Simulation summary

crystal  symmetry  system  method  remark  result  experiment
3R-molybdenum(IV) sulfide  No. 160  bismuth atom occupying a molybdenum lattice site, 1 out of 12  r²SCAN+D3(BJ)  -  substitution energy E_sub 5.99 eV  -
Cu3AsS4  No. 215  -  DFT-PBEsol  -  density of states within about 0.4 eV of the Fermi energy 0.400 states/eV per atom  -
GaTeSiAs  No. 156  -  rev-vdW-DF2  -  single-crystal elastic constant C33 20.84 GPa; single-crystal elastic constant C44 11.62 GPa; ν_VRH 0.234  -
Ba3FeN3  No. 176  chlorine atom occupying a nitrogen lattice site, 1 out of 12  DFT (LDA)  doubtful: it includes the strain energy of another functional's geometry  substitution energy E_sub -0.27 eV  -
theta-MnN  I4/mmm  Cr substituting for Mn, 1 in 16  DFT-r2SCAN  -  substitution energy E_sub -0.31 eV  -
CsNpAgS3  No. 63  -  DFT-PBEsol  -  density of states within about 0.4 eV of the Fermi energy 0.996 states/eV per atom; DOS spin polarization near EF 100 %; largest on-site spin moment 2.976 μB  -
Ag4In(10-11) surface  No. 166  7.7 Å thick film  DFT-r2SCAN  -  vacuum work function 4.02 eV  -
RuPSe(010) surface  No. 14  8.9 Å thick film  DFT-PBEsol  -  theoretical Eg 0.00 eV  -
AuAl7  No. 225  germanium atom occupying an aluminum lattice site (next to 12 Al), 1 out of 56  SevenNet-0 (machine-learned potential)  -  substitution energy E_sub 0.19 eV  -
ordered YInSe0.5S2.5  No. 8  -  B1WC  doubtful: it includes the strain energy of another functional's geometry  energy of mixing ΔE_mix (reference states: YInSe3 and YInS3, both in space group P3m1) 15.46 meV/atom  -
MgPb3Sn2Te6  P-1  S substituting for Te (next to 3 Pb and 3 Sn), 1 in 18  GAM  doubtful: it includes the strain energy of another functional's geometry  substitution energy E_sub -0.26 eV  -
MnCu2O5  C2/m  -  r²SCAN+rVV10  -  density of states within about 0.4 eV of the Fermi energy 0.507 states/eV per atom  -
MgAl2O4 spinel  Fd-3m  -  SG4  -  arithmetic mean of the Voigt and Reuss shear moduli 98.05 GPa; Young's modulus E in the Hill approximation 251.4 GPa; single-crystal elastic constant C11 267.5 GPa; single-crystal elastic constant C12 154.8 GPa; single-crystal elastic constant C44 142.1 GPa; ν_VRH 0.282  shear modulus 108.3 GPa (spinel, 298 K), Young's modulus 271 GPa (cubic, polycrystal, 293 K), C11 282.9 GPa (spinel, single crystal, 298 K, adiabatic, synthetic crystal, ultrasonic pulse-echo-overlap), C12 155.4 GPa (cubic, single crystal, 298 K), C44 157.58 GPa (spinel, single crystal, 298 K), Poisson's ratio 0.266 (spinel)
vysotskite (palladium monosulfide)  -  calcium atom occupying a palladium lattice site (site 3 of 3), 1 out of 16  DFT-HSE06  -  theoretical maximum gap around the Fermi energy 0.945 eV; theoretical energy separation between the highest filled and lowest empty states 0.945 eV  undoped PdS (P42/m): band gap 1.6 eV
TiSn3S3Se5  No. 6  ultrathin sheet, 1 monolayer  r²SCAN+D3(BJ)  doubtful  electron affinity χ 5.90 eV  -
CuCoSnS4  No. 74  iron atom occupying a cobalt lattice site, 1 out of 4  PET-OMat-S (machine-learned potential)  -  substitution energy E_sub 0.09 eV  -
NaLiZnSe2(110) surface  No. 12  7.6 Å thick film  HISS  -  theoretical minimum direct band gap 3.597 eV  -
CrAl12  -  (001) film, about 8 Å thick, with Si for the outermost Al  HSEsol  -  density of states within about 0.2 eV of the Fermi energy 0.423 states/eV per atom  -
LiAgSb2O4  No. 6  -  DFT-PBEsol  doubtful  directionally averaged hole effective mass (harmonic mean) 3.072 m₀  -
Co3NiCu2  No. 187  -  PET-OMat-S (machine-learned potential)  -  ΔHf 0.05 eV atom⁻¹  -
AgIn2SbTe2  No. 36  -  DFT-HSE06  -  theoretical Eg 0.44 eV  -
Sr4Zn2AlSi5  No. 187  silver atom occupying a zinc lattice site, 1 out of 6  DFT-r2SCAN  -  average distance from the impurity site to the 3 nearest atoms 2.495 Å; volumetric strain based on volume per atom 0.629 %  -
U4Re7Si6  No. 229  neutral silicon self-interstitial, supercell of 34 atoms  PBEsol+SOC  -  density of states within about 0.4 eV of the Fermi energy 0.896 states/eV per atom  -
Ni4Zn  I4/m  (100) surface, 8.3 Å film  DFT-HSE06  -  theoretical Eg 0.00 eV  -
Ta2Mo5C3N4  No. 187  boron atom occupying a carbon lattice site (next to 3 Mo and 3 Ta), dopant: B, 16.7%  DFT (LDA)  -  density of states within about 0.4 eV of the Fermi energy 0.458 states/eV per atom  -
La2Sc(10-10) surface  No. 155  3.6 Å thick film  r²SCAN+SOC  -  vacuum work function 2.72 eV  -
MgSc2Hf(110) surface  No. 123  6.8 Å thick film  DFT-r2SCAN  -  average nearest-neighbor distance 3.047 Å; film thickness measured between the outermost atomic centers 4.546 Å; minimum distance between any two atoms 2.923 Å  -
TaMoN  P4/nmm  As substituting for N, 6.25% As  rev-vdW-DF2  -  density of states within about 0.4 eV of the Fermi energy 0.296 states/eV per atom  -
UOS (uranium(IV) oxysulfide)  No. 129  -  LDA+U  -  largest on-site spin moment 1.674 μB  ordered moment 1.9 μB (for U, 4.2 K)
CuO (copper monoxide)  No. 131  bromine atom occupying an oxygen lattice site, 1 out of 16  GAM  doubtful: a missing or small moment may come from starting with too little spin, or none  substitution energy E_sub 1.93 eV  -
Zr2Ni12Si7  No. 147  gallium atom occupying a silicon lattice site (6-fold site), 1 out of 14  DFT-r2SCAN  -  cell parameter a 9.177 Å; lattice constant c 3.537 Å; average distance from the impurity site to the 6 nearest atoms 2.354 Å; volumetric strain based on volume per atom 0.517 %  -
La3Cu2Sn2  No. 71  -  DFT-r2SCAN  -  density of states within about 0.2 eV of the Fermi energy 0.649 states/eV per atom; DOS spin polarization near EF 34.91 %; largest on-site spin moment 0.163 μB  -